Computed values

[GGA-PBE] (110) orthorhombic La2Ru surface (space group Pnnm): work function = 2.6 eV
[r²SCAN+rVV10] (001) orthorhombic WPt surface (space group Pmma): work function = 5.3 eV
[GGA-PBE] CsCl-type MgPd (space group Pm-3m), (211) surface: work function = 3.8 eV
[GGA-PBE] (10-11) hcp Tc surface: work function = 4.7 eV [experiment: Tc (P63/mmc): work function 4.88 eV (polycrystal)]
[r²SCAN+rVV10] (110) tetragonal WGe2 surface (space group I4/mmm): work function = 4.4 eV
[r²SCAN+rVV10] (151) orthorhombic CaThBi4 surface (space group Cmcm): work function = 4.0 eV
[GGA-PBE] (100) cubic Pa3Np surface (space group Pm-3m): work function = 3.4 eV
[r²SCAN] (010) orthorhombic BaPd2Si surface (space group Pnma): work function = 3.0 eV
[r²SCAN+rVV10] (011) orthorhombic NbPSe surface (space group Immm): work function = 5.3 eV
[r²SCAN] (310) tetragonal Y2MgNi2 surface (space group P4/mbm), NSP calculation: work function = 3.4 eV
[r²SCAN+rVV10] (110) orthorhombic Ba3PtO surface (space group Cmcm): work function = 2.6 eV
[r²SCAN] (321) bcc Th surface: work function = 3.2 eV [experiment: Th (Fm-3m): work function 3.4 eV (value at 0 K)]
[GGA-PBE] (101) tetragonal Th2Ga surface (space group I4/mcm): work function = 3.2 eV
[r²SCAN] (101) orthorhombic CaPdAs surface (space group Pnma): work function = 2.9 eV
[GGA-PBE] (010) orthorhombic CrB surface, NSP calculation: work function = 4.2 eV [experiment: CrB (Cmcm): work function 3.03 eV (298 K)]
[r²SCAN] (010) orthorhombic TiAsTe surface (space group Immm): work function = 5.0 eV